DFT results

crystal  symmetry  functional  result
Nb2RhB2H  P4/mbm  r2SCAN  cell volume per atom 10.2 Å³/atom
Ag2Mo3O10  Fmm2  r2SCAN  magnetic moment per atom 0.00 μ_B/atom